- removal of one oxygen atom from an isolated WOS molecule to leave WS: r²SCAN-D4//ωB97X-D3(BJ) (remark: not checked against measurements; a ground state's spin is unsure) BDE(0 K) 7.60 eV
- β-Ga2O3 [C2/m], Mn on Ga's site, in its lowest form at each charge: DD-r²SCAN (remark: not checked against measurements) V$_{rel}$ (q = 0) 1.4 Å3
- clean (10$\bar{1}$0)-oriented GaN with a lone scandium atom in the closest of the like top-layer sites not bonded to the reaction site, reaction NH3(g) → NH2* + H* (dissociative adsorption; NH2 goes to the Ga atom and H to the N atom) at two bonded surface atoms (bare Ga and bare N), periodic surface cell, 1.32 nm²: transition-state theory on rev-vdW-DF2//r²SCAN+rVV10 (remark: r2SCAN+rVV10 missed its lab check on barriers) log10 of the number of barrier crossings per second per free site from the gas at 1 Torr, 1100 °C 4.7
- gas-phase dissociative ionization e⁻ + ZnMe(OAc) → ZnMe⁺ + OAc + 2 e⁻: B2GP-PLYP-D3(BJ)//ωB97X-D3(BJ) (remark: not checked against measurements) thermochemical onset at 0 K 11.75 eV
- amorphous In-Ga-Zn oxide (In:Ga:Zn = 3:1:1), Zn atom (neighbours O at 1.90, 1.92, 2.07 and 2.11 Å; nearest metal In at 3.08 Å; 4.74 Å from the defect) at an O vacancy holding two H (charge +1; as two H on metals; the missing O was bonded to 1 In and 3 Zn; nearest metals Zn at 2.0 Å, Zn at 2.1 Å, In at 2.2 Å, Zn at 2.8 Å and Zn at 3.3 Å): r2SCAN meta-GGA (remark: a learned potential made the glass; the structure isn't a minimum in HSE06; this form is never the stable one in HSE06) N$_{s}$↑ − N$_{s}$↓ in the atom's PAW sphere -0.002 electrons, p-orbital spin population in the atom's PAW sphere 0.002 electrons, d component of the site-projected spin magnetisation (PAW sphere) 0.011 electrons
- SnF4(001), reaction Sn(CH3)4* → Sn vacancy + Sn(CH3)4(g) at a top Sn atom (originally bonded to 6 F), 1.65 nm² cell: HSE06-D3(BJ)//r²SCAN+rVV10 (remark: not checked against measurements; a state is an ion pair, not a neutral adsorbed molecule; a state may be metastable) E$_{des}$ of the etch product 2.24 eV
- surface reaction NH$_{3}$_ads → NH$_{2}$_ads + H_ads on Mo(110) with 1.7 × 10¹⁴ cm⁻² of preadsorbed (CH$_{3}$)$_{3}$CN, cell cross-section 1.75 nm^2: optB88-vdW//rev-vdW-DF2 (remark: the same calculation in rev-vdW-DF2 missed its lab check on clean surfaces' barriers) activation energy from the adsorbed reactant 0.73 eV, activation barrier for the back reaction starting from separately adsorbed products 1.71 eV
- free-standing (111) slab of monoclinic (P21/c) Hf$_{0.5}$Zr$_{0.5}$O$_{2}$ with 8 cation layers, plane-by-plane Hf/Zr ordering, uncovered surfaces: PBEsol on r²SCAN+rVV10 geometries (remark: not checked against measurements) surface energy (mean of both faces) 1.34 J/m^2, excess energy over the monoclinic bulk crystal (space group P21/c) 256.0 meV per cation, abs. face-to-face vacuum-level offset 0.01 eV
- OH-terminated m-ZrO$_{2}$($\bar{1}$11) (4.5 bridging OH nm⁻²), reacted HCOOH (split into CHO2 (on Zr) and H (on O)), adsorption density 0.75 nm⁻²: r²SCAN on r²SCAN+rVV10 geometries (remark: other products may be lower) adsorbate-induced VL shift vs. the surface before adsorption -0.17 eV
- reaction CHNH* → HCN* + H* on Si-terminated ZrSi2(021) (axes c < a < b): harmonic transition-state theory on r²SCAN+rVV10//rev-vdW-DF2 (remark: the same calculation in rev-vdW-DF2 missed its lab check on barriers) log₁₀ of the forward rate constant k$_{f}$ (s⁻¹) at 200 °C 1.7, log₁₀ of the forward rate constant k$_{f}$ (s⁻¹) at 300 °C 3.6, log₁₀ of the forward rate constant k$_{f}$ (s⁻¹) at 400 °C 5.0, log10 of the reverse reaction rate per site in s⁻¹ at unit coverages and 300 °C 1.6
- oxygen vacancy (V_O) in amorphous indium gallium oxide with In:Ga = 1:1, 180-atom model no. 7: DD-PBE0 + transition-state theory with r²SCAN prefactors (remark: a learned potential made the glass; not checked against measurements; corrected for the glass's own relaxation) E$_{a}$(D) of the defect (q = +2, 100–400 °C) 1.27 eV, Arrhenius pre-exponential of the diffusivity as log10(D$_{0}$ in cm²/s), q = +2, T = 100–400 °C -3.0
- gaseous IrI3⁺, quartet, cation of: iridium triiodide: PBE0-D3(BJ)//ωB97X-D3(BJ) (remark: a ground state's spin is unsure) E$_{elec}$(S = 1/2) − E$_{elec}$(S = 3/2) 0.22 eV
- non-crystalline InGaZnO$_{4}$, In atom (bonded to 6 O; 3.94 Å from the defect) at an O vacancy (charge 0; the missing O was bonded to 3 In and 1 Zn; nearest metals In at 1.7 Å, Zn at 1.7 Å, In at 2.3 Å, In at 2.6 Å and Ga at 3.6 Å): r2SCAN meta-GGA (remark: not checked against measurements; a learned potential made the glass; with the core hole its sign may differ) initial-state In 1s core-level binding energy shift relative to the In average in the defect-free film 0.02 eV, initial-state In 1s core-level binding energy shift relative to the same atom in the defect-free structure -0.03 eV
- clean bixbyite In$_{2}$O$_{3}$(111) surface, S atom (in C2H5S; bonded to C, and to 2 In of the surface) of reacted EtSH (split into C2H5S (on In) and H (on O)), adsorption density 0.56 nm⁻²: r²SCAN+rVV10 (remark: other products may be lower) S–C bond length 1.84 Å, shortest adsorbate–surface S–In distance 2.65 Å, length of the longest bond from sulfur to surface indium 2.69 Å, z − z(top heavy atom of the adsorbate-free surface) 0.9 Å
- bare Rh(111), C atom (bonded to 3 H and N; one of 8 alike) of intact adsorbed Hf(NMe2)4, coverage 1.01 per nm²: RPBE ΔSCF on r²SCAN+rVV10 geometries (remark: its lab check passed, but had no case like this) C 1s core-level binding energy (CLBE, Fermi-level reference, aligned to one measured peak) 285.34 eV
- a-SiO$_{2}$ with 4.1 surface OH sites per nm², etch step (*O)SiF3 + HCOOH(g) → *OH + SiF3(OCHO)(g) (HCOOH breaking the last Si-O back bond; once the site has reacted with 2 HF), at the silicon atom originally bound to fluorine at 1.56, 1.57 and 1.57 Å and to oxygen at 1.60 Å, with the 1.60 Å bond being cleaved, 1.45 nm² slab model: HSE06-D3(BJ)//r²SCAN+rVV10 with a CCSD(T) cluster correction (remark: r2SCAN+rVV10 missed its lab check on barriers; a higher saddle may lie on the way; one patch of a glass that a learned potential made; one site of one small amorphous model; the saddle covers only a later part of the step; the saddle covers only part of the step; the surface is metastable, as it has a lower form) activation energy of the reverse reaction starting from the adsorbed products 0.16 eV
- am-Al$_{2}$O$_{3}$ with a surface OH concentration of 7.2 per nm², C atom (bonded to H and 2 C) of intact adsorbed hexafluoroacetylacetone (enol), adsorption density 0.90 nm⁻²: r²SCAN on r²SCAN+rVV10 geometries (remark: one small patch, and a learned potential made the glass; the surface is metastable, as it has a lower form; less sure, as electrons probably drifted into a level that the hole pulls down) Q$_{Bader}$ of C (final state, incl. core-hole charge) -1.22 e, change in adsorbate Bader electron population from the ground state to the core-hole state (overestimates electron transfer) 0.15
- second transition state in the aqueous cleavage of the Si-O bond of Si(C(CH3)3)(OH)2-OSiH3 (a cluster model of a low-k film or a silane's monolayer) by F⁻, 3 further explicit waters, etchant at 1 mol/L, associative path; at this point: Si-O breaks: B3LYP-D4/C-PCM interatomic distance r(Si-O) for the bond to the departing group 2.272 Å, magnitude of the imaginary vibrational frequency 168 cm-1
- beta-silicon nitride, Sc$_{Si}$: r²SCAN with HSE06 band edges + a polaron self-interaction correction (remark: less sure for a partly filled d or f shell; the host's gap may be too narrow; this method missed its lab check) (0/−) CTL above the VBM 0.95 eV, (0/−) CTL below the CBM 4.82 eV
- wurtzite Al0.83Sc0.17N with Ga on 16.7% of the cation sites, stress-free, one quasi-random Al32Sc8Ga8N48 cell, uniform polarization reversal through the layered hexagonal structure: r²SCAN+rVV10 saddle-point volume per cation site 21.00 Å3, lattice parameter ratio c/a of the transition-state structure 1.275, calculated E$_{g}$ (at the transition state) 2.66 eV
- gaseous Mg(acac)2(PH3), acac: acetylacetonato: PBE0-D3(BJ) molecular dipole 0.97 D, HOMO energy, E$_{HOMO}$ -6.51 eV, calculated H-L gap 5.33 eV, ZPE 660.2 kJ mol⁻¹, S°_298 650 J/(mol K), harmonic wavenumber of the most intense infrared absorption 1654 cm-1
- otherwise H-covered Si(001)-2×1, reaction Si2H5* → SiH* + SiH4(g) (elimination from an adsorbed fragment; the group's SiH3 leaves with one of its own H atoms) at the two atoms of one dimer (Si-Si2H5 and Si-H), 2.36 nm² cell: rev-vdW-DF2//r²SCAN+rVV10 (remark: not checked against measurements) energy of reaction to the separated products 1.88 eV, reaction energy, final state = products on the surface before desorption 1.65 eV, product desorption energy 0.23 eV
- intermediate in the aqueous cleavage of the P-O bond of PO(OH)2-OPO(OH)2 (a cluster model of phosphosilicate glass) by acid hydrolysis with H3O⁺, 3 further explicit waters, etchant at 1 mol/L, associative path; at this point: adduct: B3LYP-D4/C-PCM interatomic distance r(P-O) for the bond to the departing group 1.693 Å
- AbC BcA stacking configuration of parallel bilayer SnSe$_{2}$, sites labeled bottom to top, uppercase for anions and lowercase for cations: DFT-LDA (remark: not checked against measurements) energy of the valence band top measured from the vacuum level above -6.063 eV, conduction band minimum relative to the top vacuum level -5.733 eV